First-principles data

We ran PBEsol on wurtzite ZnO with 25% Cd on the cation sublattice ((0001) film at -3% biaxial strain, one quasi-random Zn36Cd12O48 cell) (remark: the same calculation in HSE06 missed its lab check) and found that its theoretical energy band gap (counting any defect levels) is 0.25 eV.